| compound | system | theory | average dynamical charge of Sr, Born (transverse) [e] | average dynamical charge of Hf, Born (transverse) [e] | average dynamical charge of Mo, Born (transverse) [e] | average dynamical charge of O, Born (transverse) [e] |
|---|---|---|---|---|---|---|
| (Sr, Mo) co-doped monoclinic HfO2 (P21/c) with 3.12% Sr and 3.12% Mo on the cation sites | stress-free, one quasi-random Hf30SrMoO64 cell | r2SCAN+rVV10 | 2.63 | 5.17 | 6.34 | -2.56 |